r2SCAN+rVV10//rev-vdW-DF2 predicts that PF3 adsorbed on Ni-terminated δ-Ni2Si(100) (axes b < a < c) (1.05 nm² cell) (remark: not checked against measurements) has a mean adsorption energy per adsorbate (negative if bound) (1.0 per nm²) of -1.98 eV, a mean adsorption energy per adsorbate (negative if bound) (1.9 per nm²) of -1.99 eV, a mean adsorption energy per adsorbate (negative if bound) (2.9 per nm²) of -2.00 eV, a mean adsorption energy per adsorbate (negative if bound) (3.8 per nm²) of -1.95 eV, a mean adsorption energy per adsorbate (negative if bound) (4.8 per nm²) of -1.83 eV and a mean adsorption energy per adsorbate (negative if bound) (5.7 per nm²) of -1.70 eV.
DFT-r2SCAN predicts that an O atom (bonded to 2 In and 1 Zn; 3.77 Å from the defect) at interstitial H (charge -1; as H on metal; nearest metals Ga at 1.5 Å, Ga at 2.8 Å, Zn at 3.0 Å, Ga at 3.1 Å and Zn at 3.7 Å) in low-density amorphous InGaZnO4 (5.24 g/cm³) (remark: such values missed their lab check; a learned potential made the glass; usually not the lowest form at this charge) has a quadrupole coupling C_Q of ¹⁷O of 3.21 MHz and a field-gradient asymmetry η of 0.80.
HSE06+D3(BJ) predicts that an S vacancy near the interface of amorphous HfO2 on monolayer WS2 (1.5 Å into the monolayer WS2 from interface 1, at a site bonded to 3 W) (remark: one site in one model; this method missed its lab check) has a transition level above valence band of monolayer WS2 (0/-1) of 1.53 eV, a transition level below conduction band of monolayer WS2 (0/-1) of 0.54 eV, a transition level above valence band of amorphous HfO2 (0/-1) of 2.78 eV and a transition level below conduction band of amorphous HfO2 (0/-1) of 2.77 eV.
r2SCAN ΔSCF predicts that Ge on Y's site in cubic Y2O3 (space group Ia-3) (charge -1, on the Y site with 6 O at 2.28 Å, atom: O with 3 Y at 2.15 to 2.26 Å, 2.9 Å from the defect) (remark: such values missed their lab check) has a core-level O 1s binding-energy shift (relative to the perfect crystal) of -1.05 eV, an initial-state part of the O 1s shift (relative to the perfect crystal) of -0.89 eV and a final-state (screening) part of the O 1s shift (relative to the perfect crystal) of -0.16 eV.
r2SCAN on HSE06 geometries predicts that As on Si's site next to Pt on Si's site in diamond cubic Si (space group Fd-3m) (charge 0, spin 1/2, about Cs symmetry, nucleus: Si with 4 Si at 2.35 to 2.36 Å, 5.95 Å from the atom with the most spin, mean of 2 alike) has a net spin on the atom (in its Voronoi cell) of 0.036 electrons.
PBEsol ΔSCF on r2SCAN geometries predicts that the (O_i + S_O) complex in low quartz (SiO2) (charge 0, atom: S with 1 O at 1.69 Å and 1 Si at 2.07 Å, part of the defect) (remark: such values missed their lab check, which had only other elements) has a core-level S 2p binding-energy shift (relative to S on O's site at charge 0) of 1.15 eV.
transition-state theory on r2SCAN+rVV10 gives the reaction C2H5S* + H2O → EtSH + OH* at a full inhibitor layer of ethanethiol (bound by EtSH → C2H5S* + ½ H2; 6.3 per nm²) on clean (0001) facet of Ru (1.57 nm² cell, gas at 10 Pa) (remark: this method missed its lab check on layers' densities and losses; no saddle was found; the loss may only thin the layer) a log10 of the net rate per site in s⁻¹, ignoring competing reactions (150 °C) of -7.7, a log10 of the net rate per site in s⁻¹, ignoring competing reactions (250 °C) of -6.0, a log10 of the net rate per site in s⁻¹, ignoring competing reactions (350 °C) of -4.8 and a log10 of the net rate per site in s⁻¹, ignoring competing reactions (450 °C) of -3.9.
r2SCAN with spin–orbit coupling + Boltzmann transport with a constant mean free path predicts that La1 Zn5 (space group P6/mmm, No. 191) (r2SCAN structure) (remark: not checked against measurements) has a transverse orbital magnetoresistance Δρ/ρ (averaged over three axes, with field times mean free path at 100 T nm) of 1.7 %, a transverse orbital magnetoresistance Δρ/ρ (averaged over three axes, with field times mean free path at 1000 T nm) of 41 %, a longitudinal orbital magnetoresistance Δρ/ρ (averaged over three axes, with field times mean free path at 100 T nm) of 0.74 % and a longitudinal orbital magnetoresistance Δρ/ρ (averaged over three axes, with field times mean free path at 1000 T nm) of 15 %.